{"compound": "amorphous InGaZnO4 of low density (4.75 g/cm³)", "system": "O atom (bonded to 1 In and 3 Ga at 1.90 to 2.42 Å), defect-free, quenched sample 7", "method": "HSE06 on r²SCAN geometries", "remark": "such values missed their lab check; a learned potential made the glass", "¹⁷O QCC (C_Q) [MHz]": 3.43}
{"compound": "amorphous ternary oxide containing indium and zinc in a mole ratio of 5 to 1", "system": "O atom (bonded to 3 In and 1 Zn; 3.53 Å from the defect) at interstitial H (charge -1; as a hydroxyl; nearest metals In at 2.5 Å, In at 2.6 Å, In at 2.6 Å, In at 2.7 Å and In at 3.0 Å)", "method": "LAK on r²SCAN geometries", "remark": "such values missed their lab check; a learned potential made the glass; it may ionize in a larger cell; metals trap two of the electrons, and in HSE06 such forms are almost never as stable as charge +1; includes a lasting rearrangement of the glass", "¹⁷O QCC (C_Q) [MHz]": 2.77}
{"compound": "non-crystalline In–Ga–Zn oxide with [In]:[Ga]:[Zn] = 2:1:2", "system": "O atom (bonded to 3 In and 1 Zn; 3.04 Å from the defect) at an O vacancy holding one H (charge +1; as H on metal; the missing O was bonded to 2 Ga and 1 Zn; nearest metals Ga at 1.8 Å, Zn at 2.1 Å, Ga at 2.3 Å, Zn at 2.9 Å and In at 3.2 Å)", "method": "HSE06 on r²SCAN geometries", "remark": "such values missed their lab check; a learned potential made the glass", "¹⁷O QCC (C_Q) [MHz]": 3.45}
{"compound": "non-crystalline In–Ga–Zn oxide with [In]:[Ga]:[Zn] = 1:1:4", "system": "O atom (bonded to 1 In and 3 Zn; 3.48 Å from the defect) at interstitial H (charge -1; as H on metal; nearest metals Ga at 1.6 Å, Zn at 2.6 Å, Zn at 2.9 Å, Zn at 3.0 Å and Zn at 3.0 Å)", "method": "HSE06 on r²SCAN geometries", "remark": "such values missed their lab check; a learned potential made the glass; usually not the lowest form at this charge", "¹⁷O QCC (C_Q) [MHz]": 3.52}
{"compound": "amorphous Ga-Zn oxide (Ga:Zn = 2:1)", "system": "O atom (bonded to 2 Ga and 1 Zn; 2.85 Å from the defect) (the higher in coupling of 2 such) at an O vacancy holding two H (charge 0; as two H on metals; the missing O was bonded to 3 Ga; nearest metals Ga at 1.6 Å, Ga at 2.2 Å, Ga at 3.1 Å, Zn at 3.2 Å and Ga at 3.3 Å)", "method": "LAK on r²SCAN geometries", "remark": "such values missed their lab check; a learned potential made the glass", "¹⁷O QCC (C_Q) [MHz]": 4.97}
{"compound": "amorphous In-Ga-Zn oxide (In:Ga:Zn = 5:1:3)", "system": "O atom (bonded to 2 In and 1 Zn; to 2 In and 2 Zn without the defect; 3.71 Å from the defect) at interstitial H (charge -1; as a hydroxyl; nearest metals In at 2.5 Å, In at 2.6 Å, In at 2.6 Å, In at 2.7 Å and Zn at 3.4 Å)", "method": "r2SCAN", "remark": "such values missed their lab check; a learned potential made the glass; it may ionize in a larger cell; metals trap two of the electrons, and in HSE06 such forms are almost never as stable as charge +1; includes a lasting rearrangement of the glass", "¹⁷O QCC (C_Q) [MHz]": 3.64, "electric-field-gradient (EFG) asymmetry η": 0.62}
{"compound": "amorphous ternary oxide containing gallium and zinc in a mole ratio of 5 to 1", "system": "O atom (bonded to 3 Ga; 3.44 Å from the defect) at an O vacancy holding one H (charge -1; as H on metal; the missing O was bonded to 3 Ga; nearest metals Ga at 1.6 Å, Ga at 1.8 Å, Ga at 2.1 Å, Ga at 3.4 Å and Ga at 3.4 Å)", "method": "HSE06 on r²SCAN geometries", "remark": "such values missed their lab check; a learned potential made the glass; metals trap two of the electrons, and in HSE06 such forms are almost never as stable as charge +1", "¹⁷O QCC (C_Q) [MHz]": 6.14}
{"compound": "amorphous ternary oxide containing indium and gallium in a mole ratio of 1 to 1", "system": "O atom (bonded to 3 In; 3.05 Å from the defect) at an O vacancy holding two H (charge 0; as two H on metals; the missing O was bonded to 1 In and 2 Ga; nearest metals Ga at 1.9 Å, Ga at 2.0 Å, In at 2.2 Å, In at 3.5 Å and Ga at 3.7 Å)", "method": "LAK on r²SCAN geometries", "remark": "such values missed their lab check; a learned potential made the glass", "¹⁷O QCC (C_Q) [MHz]": 4.10}
{"compound": "non-crystalline In–Ga–Zn oxide with [In]:[Ga]:[Zn] = 4:1:1", "system": "O atom (neighbours Ga at 1.86 Å (which has 4 O), Zn at 2.12 Å (4 O), In at 2.16 Å (5 O), Zn at 2.18 Å (4 O); 2.54 Å from the defect) at an O vacancy (charge +2; the missing O was bonded to 1 In, 1 Ga and 2 Zn; nearest metals In at 2.3 Å, Zn at 2.4 Å, Zn at 2.5 Å, Ga at 3.1 Å and Zn at 3.2 Å)", "method": "r2SCAN", "remark": "such values missed their lab check; a learned potential made the glass; includes a lasting rearrangement of the glass; the sign means little, as η is near 1", "¹⁷O QCC (C_Q) [MHz]": 2.75, "electric-field-gradient (EFG) asymmetry η": 0.97}
{"compound": "non-crystalline In–Ga–Zn oxide with [In]:[Ga]:[Zn] = 1:2:1", "system": "O atom (bonded to 1 Ga and 2 Zn; 3.37 Å from the defect) at an O vacancy (charge 0; the missing O was bonded to 1 In and 2 Ga; nearest metals Ga at 1.4 Å, In at 1.7 Å, Ga at 2.9 Å, Zn at 3.3 Å and Ga at 3.4 Å)", "method": "r2SCAN", "remark": "such values missed their lab check; a learned potential made the glass", "¹⁷O QCC (C_Q) [MHz]": 4.52, "electric-field-gradient (EFG) asymmetry η": 0.69}
{"compound": "non-crystalline In–Ga–Zn oxide with [In]:[Ga]:[Zn] = 10:1:1", "system": "O atom (bonded to 2 In and 1 Ga; 3.00 Å from the defect) at an O vacancy (charge +2; the missing O was bonded to 3 In; nearest metals In at 1.9 Å, In at 2.2 Å, In at 2.6 Å, In at 3.5 Å and In at 3.7 Å)", "method": "HSE06 on r²SCAN geometries", "remark": "such values missed their lab check; a learned potential made the glass; the structure isn't a minimum in HSE06; includes a lasting rearrangement of the glass", "¹⁷O QCC (C_Q) [MHz]": 6.23}
{"compound": "non-crystalline In–Ga–Zn oxide with [In]:[Ga]:[Zn] = 1:4:1", "system": "O atom (bonded to 1 In and 2 Ga; 2.82 Å from the defect) at interstitial H (charge -1; as H on metal; nearest metals Ga at 1.6 Å, Zn at 2.5 Å, Ga at 2.7 Å, In at 2.9 Å and In at 3.3 Å)", "method": "LAK on r²SCAN geometries", "remark": "such values missed their lab check; a learned potential made the glass; usually not the lowest form at this charge", "¹⁷O QCC (C_Q) [MHz]": 5.07}
{"compound": "amorphous In-Ga-Zn oxide (In:Ga:Zn = 3:2:1)", "system": "O atom (bonded to 3 In and 1 Zn; 3.88 Å from the defect) at an O vacancy holding one H (charge -1; as H on metal; the missing O was bonded to 2 In and 2 Ga; nearest metals Ga at 2.0 Å, In at 2.1 Å, In at 2.2 Å, Ga at 2.2 Å and In at 3.5 Å)", "method": "HSE06 on r²SCAN geometries", "remark": "such values missed their lab check; a learned potential made the glass; metals trap two of the electrons, and in HSE06 such forms are almost never as stable as charge +1", "¹⁷O QCC (C_Q) [MHz]": 3.98}
{"compound": "In2O3 with an amorphous structure", "system": "O atom (bonded to 4 In; 2.17 Å from the defect) at an O vacancy holding two H (charge +2; as one H on metal and a hydroxyl; the missing O was bonded to 4 In; nearest metals In at 2.0 Å, In at 2.3 Å, In at 2.4 Å, In at 3.0 Å and In at 3.7 Å)", "method": "r2SCAN", "remark": "such values missed their lab check; a learned potential made the glass", "¹⁷O QCC (C_Q) [MHz]": -2.50, "electric-field-gradient (EFG) asymmetry η": 0.69}
{"compound": "amorphous Ga-Zn oxide (Ga:Zn = 1:1)", "system": "O atom (bonded to 2 Ga and 1 Zn at 1.81 to 1.91 Å), defect-free, quenched sample 1", "method": "LAK on r²SCAN geometries", "remark": "such values missed their lab check; a learned potential made the glass", "¹⁷O QCC (C_Q) [MHz]": 5.32}
{"compound": "non-crystalline In–Ga–Zn oxide with [In]:[Ga]:[Zn] = 2:1:3", "system": "O atom (bonded to 1 In, 1 Ga and 1 Zn; 2.94 Å from the defect) at an O vacancy holding one H (charge +1; as H on metal; the missing O was bonded to 1 In, 2 Ga and 1 Zn; nearest metals Ga at 1.8 Å, Zn at 2.0 Å, Ga at 2.3 Å, In at 2.6 Å and In at 3.3 Å)", "method": "HSE06 on r²SCAN geometries", "remark": "such values missed their lab check; a learned potential made the glass; the sign means little, as η is near 1", "¹⁷O QCC (C_Q) [MHz]": -4.71}
{"compound": "amorphous In-Ga-Zn oxide (In:Ga:Zn = 1:3:2)", "system": "O atom (bonded to 3 Ga; 3.34 Å from the defect) at an O vacancy (charge +2; the missing O was bonded to 1 In, 1 Ga and 1 Zn; nearest metals Zn at 2.4 Å, In at 2.9 Å, Ga at 3.2 Å, Ga at 3.3 Å and Ga at 3.4 Å)", "method": "r2SCAN", "remark": "such values missed their lab check; a learned potential made the glass", "¹⁷O QCC (C_Q) [MHz]": 5.57, "electric-field-gradient (EFG) asymmetry η": 0.78}
{"compound": "non-crystalline In–Ga–Zn oxide with [In]:[Ga]:[Zn] = 2:2:1", "system": "O atom (bonded to 2 In, 1 Ga and 1 Zn at 1.86 to 2.23 Å), defect-free, quenched sample 1", "method": "LAK on r²SCAN geometries", "remark": "such values missed their lab check; a learned potential made the glass", "¹⁷O QCC (C_Q) [MHz]": 0.97}
{"compound": "amorphous In-Ga oxide (In:Ga = 3:1)", "system": "O atom (bonded to 2 In and 1 Ga; 3.82 Å from the defect) at interstitial H (charge -1; as a hydroxyl; nearest metals In at 2.5 Å, In at 2.7 Å, In at 2.7 Å, In at 2.7 Å and In at 2.8 Å)", "method": "LAK on r²SCAN geometries", "remark": "such values missed their lab check; a learned potential made the glass; it may ionize in a larger cell; metals trap two of the electrons, and in HSE06 such forms are almost never as stable as charge +1", "¹⁷O QCC (C_Q) [MHz]": 4.97}
{"compound": "non-crystalline In–Ga–Zn oxide with [In]:[Ga]:[Zn] = 1:1:2", "system": "O atom (bonded to 2 In, 1 Ga and 1 Zn; 2.65 Å from the defect) at interstitial H (charge -1; as H on metal; nearest metals Zn at 1.5 Å, In at 2.0 Å, In at 3.3 Å, Zn at 3.6 Å and In at 3.7 Å)", "method": "r2SCAN", "remark": "such values missed their lab check; a learned potential made the glass; usually not the lowest form at this charge; includes a lasting rearrangement of the glass", "¹⁷O QCC (C_Q) [MHz]": 3.44, "electric-field-gradient (EFG) asymmetry η": 0.29}
{"compound": "amorphous ternary oxide containing indium and zinc in a mole ratio of 1 to 1", "system": "O atom (neighbours Zn at 1.96 Å (which has 4 O), In at 2.07 Å (5 O), In at 2.12 Å (5 O); 2.57 Å from the defect) at interstitial H (charge -1; as H on metal; nearest metals Zn at 1.7 Å, In at 1.8 Å, Zn at 2.7 Å, Zn at 2.8 Å and Zn at 2.8 Å)", "method": "HSE06 on r²SCAN geometries", "remark": "such values missed their lab check; a learned potential made the glass; usually not the lowest form at this charge", "¹⁷O QCC (C_Q) [MHz]": 6.18, "electric-field-gradient (EFG) asymmetry η": 0.58}
{"compound": "non-crystalline In–Ga–Zn oxide with [In]:[Ga]:[Zn] = 4:2:3", "system": "O atom (bonded to 2 In, 1 Ga and 1 Zn at 2.00 to 2.23 Å), defect-free, quenched sample 2", "method": "LAK on r²SCAN geometries", "remark": "such values missed their lab check; a learned potential made the glass; the sign means little, as η is near 1", "¹⁷O QCC (C_Q) [MHz]": -2.06}
{"compound": "non-crystalline In–Ga–Zn oxide with [In]:[Ga]:[Zn] = 5:1:6", "system": "O atom (bonded to 1 In and 3 Zn at 1.96 to 2.10 Å), defect-free, quenched sample 1", "method": "r2SCAN", "remark": "such values missed their lab check; a learned potential made the glass", "¹⁷O QCC (C_Q) [MHz]": 4.15, "electric-field-gradient (EFG) asymmetry η": 0.70}
{"compound": "amorphous ternary oxide containing indium and gallium in a mole ratio of 1 to 2", "system": "O atom (bonded to 2 In and 1 Ga; 3.61 Å from the defect) at an O vacancy holding one H (charge -1; as H on metal; the missing O was bonded to 4 In; nearest metals In at 2.0 Å, In at 2.1 Å, In at 2.2 Å, In at 2.8 Å and Ga at 3.3 Å)", "method": "HSE06 on r²SCAN geometries", "remark": "such values missed their lab check; a learned potential made the glass; metals trap two of the electrons, and in HSE06 such forms are almost never as stable as charge +1", "¹⁷O QCC (C_Q) [MHz]": 6.09}